compound & case & lab value & functional & remark & result \\
\hline
4H-SiC(0001) covered by W & - & W on SiC: Schottky barrier for holes 1.89 eV (p-type, CVD W); W on SiC (4H): Schottky barrier for electrons 1.17 eV (film, (0001) face, n-type, as deposited, I-V) & r2SCAN with HSE06 band edges & this method failed its lab check & barrier height ΦBn 1.06 eV; barrier height ΦBp 2.07 eV \\
Ti₅Si₃(0001)/Si₀.₅Ge₀.₅(111), H interstitial at the interface & areal density 1.88 × 10¹⁴ cm⁻² & - & DFT-r2SCAN & an idealized interface; this method failed its lab check & electron Schottky barrier height 0.44 eV; φB,p 0.16 eV \\
4H-SiC/Hf₀.₇Ge₀.₃O₁.₄₅N₀.₃₆ interface & - & - & r2SCAN with hybrid band edges & a learned potential made the glass; this method failed a lab check: barrier for electrons & CBM of Hf₀.₇Ge₀.₃O₁.₄₅N₀.₃₆ relative to 4H-SiC 0.414 eV \\
In substituting for Ge at the NiGe(101)/Ge(111) interface & areal density 1.79 × 10¹⁴ cm⁻² & - & DFT-HSE06 & an idealized interface; the same calculation in r2SCAN failed its lab check & electron Schottky barrier height 0.57 eV; φB,p 0.18 eV \\
InP(110) covered by YSb & - & - & r2SCAN with HSE06 band edges & this method failed a lab check: a barrier's change between two contacts on one III–V crystal; this method failed a lab check: a barrier's change between two nitrides or other such compounds on Si or Ge & barrier height ΦBn -0.05 eV; barrier height ΦBp 1.39 eV \\
Si(111) covered by HfNi₂Ga & - & - & r2SCAN with HSE06 band edges & this method failed its lab check & barrier height ΦBn 0.76 eV; barrier height ΦBp 0.35 eV \\
AlAs(110) covered by Zr₃In & - & - & r2SCAN with HSE06 band edges & this method failed its lab check & barrier height ΦBn 0.56 eV; barrier height ΦBp 1.43 eV \\
α-Ga₂O₃(0001) covered by MoSi₂ & - & - & r2SCAN with HSE06 band edges & this method failed its lab check & barrier height ΦBn 0.28 eV; barrier height ΦBp 4.35 eV \\
orthorhombic BaZnOS(010) with a cubic Ti₃AlN(100) overlayer & - & - & r2SCAN+rVV10 with HSE06 band edges & this method failed a lab check: a barrier's change between two metals on one substrate & barrier height ΦBn 0.50 eV; barrier height ΦBp 2.88 eV \\
V3Pd on c-BN(001) & - & - & r2SCAN with HSE06 band edges & this method failed its lab check & barrier height ΦBn 3.35 eV; barrier height ΦBp 2.43 eV \\
β-Ga₂O₃(100) covered by Pt₂Ge & - & - & r2SCAN with HSE06 band edges & this method failed its lab check & barrier height ΦBn 0.83 eV; barrier height ΦBp 3.36 eV \\
amorphous Si0.9Al0.1N1.3 on Ga2AsSb & - & - & r2SCAN with hybrid band edges & a learned potential made the glass; this method failed its lab check & CBM of Si₀.₉Al₀.₁N₁.₃ relative to Ga₂AsSb 2.517 eV; VBM of Ga₂AsSb relative to Si₀.₉Al₀.₁N₁.₃ 1.819 eV \\
trigonal ZrSe₂(0001) with a tetragonal W₅Si₃(110) overlayer & - & - & r2SCAN+rVV10 with HSE06 band edges & this method failed a lab check: a barrier's change between two metals on one substrate & barrier height ΦBn 0.15 eV; barrier height ΦBp 0.69 eV \\
Pm-3m TbHg(110) on Pnma GdGaO3(100) & - & - & r2SCAN+rVV10 with HSE06 band edges & this method failed a lab check: a barrier's change between two metals on one substrate; 4f levels left out & barrier height ΦBn 1.22 eV; barrier height ΦBp 4.61 eV \\
Pd(111) coating on CaZrO₃(001) (orthorhombic perovskite structure) & - & - & r2SCAN+rVV10 with HSE06 band edges & - & barrier height ΦBn 2.52 eV \\
cubic CuBr(110) with a cubic Pt(110) overlayer & - & - & r2SCAN+rVV10 with HSE06 band edges & this method failed a lab check: a barrier's change between two metals on one substrate & barrier height ΦBn 1.22 eV; barrier height ΦBp 0.96 eV \\
4H-SiC/Pr₀.₆La₀.₄O₁.₀₉N₀.₂₇ interface & - & - & r2SCAN with hybrid band edges & a learned potential made the glass; this method failed a lab check: barrier for electrons; 4f levels left out & CBM of Pr₀.₆La₀.₄O₁.₀₉N₀.₂₇ relative to 4H-SiC -0.334 eV \\
Sc5Si3 on Si(001), with segregated Bi & - & - & r2SCAN with HSE06 band edges & this method failed its lab check & barrier height ΦBn 0.25 eV; barrier height ΦBp 0.87 eV \\
AlP(110) covered by V & - & - & r2SCAN with HSE06 band edges & this method failed a lab check: a barrier's change between two contacts on one III–V crystal; this method failed a lab check: a barrier's change between two nitrides or other such compounds on Si or Ge & barrier height ΦBn 0.53 eV; barrier height ΦBp 1.73 eV \\
orthorhombic ScAlN₂(110) [wurtzite (10-10)] with a hexagonal Ru(101̄1) overlayer & - & - & r2SCAN+rVV10 with HSE06 band edges & this method failed a lab check: a barrier's change between two metals on one substrate & barrier height ΦBn 2.16 eV; barrier height ΦBp 2.05 eV \\
Si(001)/TiN(001) heterointerface with C atoms occupying Si sites & areal density 1.35 × 10¹⁴ cm⁻² & - & DFT-HSE06 & an idealized interface; the same calculation in r2SCAN failed its lab check & electron Schottky barrier height 0.50 eV; φB,p 0.65 eV \\
Pt(001) coating on MgTiO₃(0001) (ilmenite structure) & - & - & r2SCAN+rVV10 with HSE06 band edges & - & barrier height ΦBn 2.86 eV \\
CdTe(110) covered by V₃Rh & - & - & r2SCAN with HSE06 band edges & this method failed its lab check & barrier height ΦBn 0.04 eV; barrier height ΦBp 1.20 eV \\
Ni2In3 on CdS(0001) & - & - & r2SCAN with HSE06 band edges & this method failed its lab check & barrier height ΦBn -0.08 eV; barrier height ΦBp 2.24 eV \\